Computed values

With PET-MAD-S 1.6 (machine-learned potential), we obtain for YRuRhAs2 (space group I-4m2) a lowest optical phonon at the zone centre (negative if imaginary) of 109.9 cm⁻¹. With DD-RSH-CAM, we obtain for RbKLi2Se2 (space group P4mm) (+3% biaxial strain in the (110) plane, other dimensions held) a theoretical smallest direct gap of 4.141 eV. Calculations on Al4SbPBi2 (space group I-4) with DFT-PBEsol yield a mean electron mass of 0.07 m_e. Calculations on the Ag-Cu compound Ag5Cu3 (space group P4/mmm, no. 123) with r2SCAN+D3(BJ) yield a density of states within about 0.2 eV of the Fermi level of 0.265 states/eV per atom. Calculations on Ni3Si (space group Pm-3m) (+2% uniaxial strain along [110]) with DFT (LDA) yield a volume of 10 Å³/atom. With DFT (LDA), we obtain for PtP2 (space group C2/c) (remark: doubtful: it includes the strain energy of another functional's geometry) an energy of formation of -0.6 eV/atom. Calculations on the Ba-Mg-Au compound Ba2MgAu (space group P3m1, no. 156) with MACE-MPA-0 (machine-learned potential) yield a shear modulus (Hill average) of 6.45 GPa, a Young's modulus (Hill average) of 16.44 GPa, an elastic constant C11 of 22.69 GPa, an elastic constant C12 of 9.29 GPa, an elastic constant C13 of 6.79 GPa and an elastic constant C33 of 19.09 GPa. Calculations on the V-W compound V2W (space group C2/m, no. 12) with MACE-MPA-0 (machine-learned potential) yield a volume of 15 Å³/atom.